Computed values

Task: estimate the r²SCAN+rVV10 result for RuO₄ on free-standing monolayer MoS₂ with 1/16 of the top-layer S atoms removed (molecular adsorption, coverage 0.72 nm⁻²) (remark: at best metastable, as a reacted form is lower in r2SCAN+rVV10).
Answer: shortest nonbonded distance from adsorbate Ru to surface S 3.68 Å and largest change in Ru-O bond length on adsorption 0.014 Å

Task: estimate the rev-vdW-DF2//r²SCAN+rVV10 result for the etch step (*O)3Si(OH) + HF(g) → (*O)3SiF + H2O(g) (HF replacing OH, with a neighbouring group of the surface as the proton's relay) on hydroxylated α-cristobalite SiO₂(101) with 4.9 single silanols per nm² (surface unit cell of 1.63 nm²) (remark: r2SCAN+rVV10 missed its lab check on barriers).
Answer: activation barrier (from the adsorbed state) 1.77 eV, transition-state energy (relative to the separated reactants) 1.12 eV and reverse barrier (from the adsorbed products) 1.54 eV

Task: estimate the transition-state theory on rev-vdW-DF2//r²SCAN+rVV10 result for the ligand transfer F* + Hacac → acac* + HF, which hands acac to a top Al atom (originally bonded to 6 F) on alpha-AlF₃ (011̄2), 6-fold coordinated site (surface unit cell of 1.92 nm²) (remark: r2SCAN+rVV10 missed its lab check on barriers; a lower path may exist; the barrier may be largely the molecule's release from another site).
Answer: log10 of the rate constant of crossing the barrier in s⁻¹ (from the adsorbed state, 150 °C) -11.5, log10 of the rate constant of crossing the barrier in s⁻¹ (from the adsorbed state, 250 °C) -6.8 and log10 of the rate constant of crossing the barrier in s⁻¹ (from the adsorbed state, 350 °C) -3.7

Q: What does ωB97M-V/SMD//B3LYP-D4 with no outer waters give for [Fe(C₂H₈N₂)(H₂O)₄]2+ (solvent: water) (octahedral, quintet, ligand bound by 2 amine N; ligand, in any protonation state: ethylenediamine)?
A: The intrinsic atomic orbital charge on Fe is 1.41 e, the intrinsic atomic orbital charge on the ethylenediamine ligand is 0.25 e, the mean intrinsic atomic orbital charge per water ligand is 0.09 e, the intrinsic atomic orbital charge on the most positive H is 0.435 e and the spin population on Fe is 3.78.

Task: estimate the ωB97M-V without VV10//ωB97X-D3(BJ) result for gaseous GeMeCl2 (name: dichloro(methyl)germanium) (remark: not checked against measurements).
Answer: mean static electronic polarizability 11.1 Å³

Task: estimate the r2SCAN result for a Ga atom (bonded to 4 O and 1 H; to 4 O without the defect; 1.68 Å from the defect) at interstitial H (charge -1; as H on metal; nearest metals Zn at 1.7 Å, Ga at 1.7 Å, Ga at 3.1 Å, In at 3.4 Å and In at 3.4 Å) in a-InGaZnO₄ (remark: not checked against measurements; a learned potential made the glass; usually not the lowest form at this charge; includes a lasting rearrangement of the glass; without the cell's charged background, about 0.2 eV higher per unit of positive charge; with the core hole its sign may differ).
Answer: initial-state Ga 1s binding-energy shift (relative to its element's mean in the defect-free film) 0.14 eV and initial-state Ga 1s binding-energy shift (relative to the same atom without the defect) -0.34 eV

Q: What does HSE06 + Boltzmann transport with a constant mean free path give for cubic Laves phase SrPd₂ (r²SCAN geometry) (remark: not checked against measurements)?
A: The transverse orbital magnetoresistance Δρ/ρ (averaged over three axes, with field times mean free path at 100 T nm) is 1.2 %, the transverse orbital magnetoresistance Δρ/ρ (averaged over three axes, with field times mean free path at 1000 T nm) is 57 %, the longitudinal orbital magnetoresistance Δρ/ρ (averaged over three axes, with field times mean free path at 100 T nm) is 0.33 % and the longitudinal orbital magnetoresistance Δρ/ρ (averaged over three axes, with field times mean free path at 1000 T nm) is 7.2 %.

Q: What does HISS give for an H at an O vacancy site in amorphous Ga Zn oxide with Ga and Zn in the atomic ratio 1:5 (site mean) (remark: a learned potential made the glass; not checked against measurements)?
A: The reaction energy per H of filling the vacancy from H2 gas (negative if favourable) (charge 0 when empty and +1 when filled, Fermi level at the conduction band minimum) is -0.07 eV and the reaction energy per H of filling the vacancy from H2 gas (negative if favourable) (charge +2 when empty and +1 when filled, Fermi level at the conduction band minimum) is -1.58 eV.

Q: What does a collision-limit estimate on CCSD(T)//PBE0-D3(BJ) with Lindemann falloff give for the gas-phase reaction NbCp(CO)4 → NbCp(CO)3 + CO (remark: not checked against measurements; a ground state's spin is unsure; the products need a change of spin)?
A: The log10 of an upper bound on the rate constant in s⁻¹ (300 °C, in 100 Pa of N2) is 3.4.

Q: What does r2SCAN give for Pb-doped Ge (Fd-3m, 3.12 at.% substitutional Pb, 1.4×10²¹ cm⁻³) (neutral dopants arranged periodically, fixed undoped r2SCAN cell, without spin-orbit interaction, E_c evaluated at L) (remark: not checked against measurements; the band edge that is followed isn't the host's outermost in this method)?
A: The theoretical band gap of the undoped host is 0.448 eV.

Task: estimate the transition-state theory on PBE0-D3(BJ) with Lindemann falloff result for the gas-phase reaction AlH2(CH3CH(CH3)O) → AlH2(CH3) + CH3CHO (remark: the same calculation in ωB97M-V missed its lab check on main-group rates; the saddle lies below the separated products).
Answer: log10 of the rate constant in s⁻¹ (300 °C, in 100 Pa of N2) -0.7

Q: What does r2SCAN give for defect complex of Sn_Ga and H near the interface of amorphous SiO₂ on amorphous InGaZnO₄ (0.2 Å into the a-InGaZnO₄ from interface 1) (remark: one site in one model; shallow levels aren't counted)?
A: The stable charge across the gap of amorphous InGaZnO4 is 2 e.